r²SCAN+rVV10 gives C<sub>10</sub>H<sub>24</sub>ClGaN<sub>2</sub>O<sub>2</sub> (P-1) a V/N of 8.5 Å3/atom.

r2SCAN gives Hf2ON2 (P1) a distance to the convex hull of 2 meV/atom, a cohesive energy per atom of 7.49 eV/atom, a crystallographic density D<sub>x</sub> of 10.49 g/cm3 and a formation energy per atom including spin-orbit coupling of -2.461 eV/atom.